Computed values

formula  space group  method  DOS within ~0.2 eV of E_F [states/eV per atom]  average Fermi velocity [10⁵ m/s]  spin polarization near E_F [%]  largest local spin magnetic moment μ_spin [μ_B]
VOClBr  Imm2  PBE+D3(BJ)  0.348  1.381  99.96  1.059